Within ωB97X-D3(BJ), the reactant complex of the gas-phase ligand exchange RhCl(PF3)2 + SiH2I2 → RhI(PF3)2 + SiH2ClI (singlet) is found to have a Si–Cl distance (bond formed in the reaction) of 2.94 Å and a silicon-chlorine bond order from Mayer analysis for the bond that the reaction forms of 0.19.
Within B3LYP-D4/C-PCM, the intermediate in the aqueous cleavage of the Si-Cl bond of Si(SiH3)3-Cl (a cluster model of silicon after a halogen's etch) by HF2⁻ (3 further explicit waters, etchant at 1 mol/L, associative path; at this point: adduct) is found to have a Si–Cl_LG distance (LG: leaving group) of 2.722 Å, a Si–F bond distance (new bond) of 1.730 Å and an entering group–reaction centre–leaving group bond angle of 180 °.
the transition state of the gas-phase ligand exchange TaH3Cl2 + SiH4 → TaH4Cl + SiH3Cl (singlet path) was studied in ωB97X-D3(BJ), where its bond-forming Si···Cl distance equals 2.37 Å and its forming-bond Si-Cl Mayer BO equals 0.64.
Within ωB97X-D3(BJ), the transition state of the gas-phase oxidative addition Mo(CH2CHCHCH2)2 + SiH2Cl2 → Mo(CH2CHCHCH2)2(SiH2Cl)Cl (singlet path, step 2 of 2) is found to have a r_Si–Cl (bond cleaved in the reaction) of 2.35 Å, a Si-Cl Mayer bond order (bond broken by the reaction) of 0.51, a Mo–Si distance (bond formed in the reaction) of 2.41 Å, a molybdenum-silicon bond order from Mayer analysis for the bond that the reaction forms of 0.91, a Mo–Cl distance (bond formed in the reaction) of 2.59 Å and a molybdenum-chlorine bond order from Mayer analysis for the bond that the reaction forms of 0.62.
the transition state of the gas-phase addition RuO4 + SiCl(CH3)3 → RuO3(Si(CH3)3(O))Cl (singlet path) was studied in ωB97X-D3(BJ), where its interatomic distance R(Si-Cl) of the cleaving bond equals 2.43 Å, its bond order (Mayer) of the Si–Cl bond undergoing cleavage equals 0.55, its bond-forming Ru···Cl distance equals 2.70 Å, its forming-bond Ru-Cl Mayer BO equals 0.51, its bond-forming Si···O distance equals 1.98 Å and its forming-bond Si-O Mayer BO equals 0.47.
the gas-phase ligand exchange RuCl4 + SiH(CH3)3 → RuHCl3 + SiCl(CH3)3 was studied in ωB97X-D3(BJ), where its r_Si–Cl (new bond in product 2) equals 2.08 Å, its BO_Mayer(Si–Cl) of the new bond in product 2 equals 1.09 and its net charge on Si in the second product from Hirshfeld population analysis equals 0.39 e.